Formula, Symmetry, Functional, Result
HfIr2Cu, P4/mmm, r2SCAN, Cu quadrupolar coupling constant CQ (absolute value) 10.3 MHz; highest-frequency Cu NQR line 5.14 MHz
LuScS2Br2, Pmm2, r2SCAN+rVV10, Vzz at the Lu nucleus -0.53 ×10²¹ V/m²; asymmetry parameter of the electric field gradient at Lu 0.75; Lu quadrupolar coupling constant CQ (absolute value) 44.5 MHz; highest-frequency Lu NQR line 8.96 MHz; Vzz at the Sc nucleus -0.76 ×10²¹ V/m²; asymmetry parameter of the electric field gradient at Sc 0.71
ordered BaMg0.25Zn0.75, P4/mmm, r2SCAN, real part of the relative permittivity at 633 nm -1.4; imaginary part of the dielectric constant at a wavelength of 633 nm 14
YScTeO6, P-31c, r2SCAN, electron eff. mass (ab plane) 1.6 mₑ; electron effective mass along the c axis 1.3 mₑ